Computed values

Crystal & Space group & Functional & Thermal pressure coefficient along the a axis at 300 K [MPa/K] & Thermal pressure slope ∂P_th/∂T along b at 300 K [MPa/K] & Temperature derivative of thermal pressure in the c direction at 300 K [MPa/K] \\
\hline
Ta3B2 & P4/mbm & r2SCAN & 4.2 & 4.2 & 3.8 \\